Simulation summary

At the r²SCAN+SOC level, a (100) slab of AsCuGeZr [P4/nmm, #129] (3.7 Å slab) shows a DOS within ~0.2 eV of E_F of 0.339 states/eV per atom.
According to DFT (PBEsol), HfZr2N [R-3m] has a θ_D from elastic constants of 334.5 K.
According to HSE06 hybrid DFT, a P-on-As substitution (site 2 of 3) in As4Cu3MgSr2 [P-4m2, #115] (site fraction 1/16) has a DOS within ~0.4 eV of E_F of 0.100 states/eV per atom.
According to PET-MAD-S 1.6 (machine-learned potential), a Ta-on-Nb substitution (15-fold site) in AlNb5Sn2 [C2/c, #15] (site fraction 1/20) (remark: doubtful) has a substitutional energy of 0.25 eV.
At the HSE06 hybrid DFT level, CsIO6Ti [P312, #149] shows a calculated maximum bandgap in the neighbourhood of the Fermi energy of 3.706 eV and a calculated gap between the highest occupied and lowest unoccupied levels of 3.706 eV.
According to HSE06 hybrid DFT, Hf2Fe2IrRhAlIn [I212121] has a ΔH_f of -0.51 eV/atom.
According to optB88-vdW, MgLa3Al2 [P-3m1] has a DOS within ~0.4 eV of E_F of 0.801 states/eV per atom.
According to PET-OMat-S (machine-learned potential), CoNi5 [P4/mmm, #123] has a VRH shear modulus G of 95.17 GPa, an E_Hill of 246.5 GPa, an elastic tensor component C11 of 361.1 GPa, an elastic tensor component C12 of 84.66 GPa, an elastic tensor component C13 of 158.6 GPa and an elastic tensor component C33 of 279.4 GPa.
According to TM, a Hf-on-Zr substitution (14-fold site) in CoSi2Zr [Immm, #71] (site fraction 1/8) has a DOS within ~0.4 eV of E_F of 0.370 states/eV per atom.
According to TASK, beta-Ga2O3 [C2/m] has a calculated maximum bandgap in the neighbourhood of the Fermi energy of 4.114 eV and a calculated gap between the highest occupied and lowest unoccupied levels of 4.114 eV. Experiment gives it a band gap of 4.8 eV (approximate).
According to HISS, a (100) slab of AgO6V2 [P-1, #2] (6.9 Å slab) (remark: doubtful) has an E_vac − E_CBM of 6.03 eV.
According to HSEsol+SOC, the (100) surface of FrCdP [P4/nmm] (15.7 Å film) has a calculated minimum direct band gap of 0.668 eV.
At the DFT (PBEsol) level, a neutral vacant S site (3-fold site) in GeMn4S8 [R-3m, #166] (vs. pure elements, 26 atoms/cell) shows a defect formation enthalpy ΔH_f of 1.00 eV.
At the HSE12s level, a (100) slab of CaCu2GeSe4 [I-42m, #121] (9.1 Å slab) shows an ionisation energy of 5.64 eV.
According to HSE06 hybrid DFT, NbPt2ScSn2 [Pmn21, #31] has a calculated maximum bandgap in the neighbourhood of the Fermi energy of 0.908 eV and a calculated gap between the highest occupied and lowest unoccupied levels of 0.908 eV.
According to r2SCAN meta-GGA, RbZnP [P63/mmc] (remark: doubtful) has an electron band mass of 0.18 m₀.
At the DFT (PBEsol) level, a neutral Pd vacancy (site 1 of 2) in FePd3 [I4/mmm] (32-atom cell, Fe-rich) shows a defect formation enthalpy ΔH_f of 1.43 eV.
At the DFT (PBEsol) level, a (010) slab of Mg2S3TeZn2 [Cm, #8] (8.0 Å slab) shows an E_surf of 0.39 J/m^2.
At the HISS level, a (010) slab of CdS2Zn [Cm, #8] (7.9 Å slab) shows a calculated minimum direct band gap of 3.480 eV.
At the PET-MAD-S 1.6 (machine-learned potential) level, a (100) slab of BaCuPdSb2 [P4/nmm, #129] (4.7 Å slab) shows an E_surf of 0.64 J/m^2.
At the r²SCAN+SOC level, Sc substituting for Sr (site 3 of 4) in Sr7Ca3 [C2/m] (7.14% Sc) shows a DOS within ~0.4 eV of E_F of 1.308 states/eV per atom.
At the MS-B86bl level, the (100) surface of CaMnRhP2 [I-4m2] (3.9 Å film) (remark: doubtful: it includes the strain energy of another functional's geometry) shows an E_surf of 1.14 J/m^2.
According to MACE-MPA-0 (machine-learned potential), double perovskite La2NiO6Pt has an atomic volume of 12.9 Å³ per atom.
According to WC, a neutral interstitial Cu atom in GeSe (germanium selenide) [Cm, #8] (germanium-rich, 30 atoms/cell) (remark: doubtful: it includes the strain energy of another functional's geometry) has a defect formation enthalpy ΔH_f of 1.10 eV.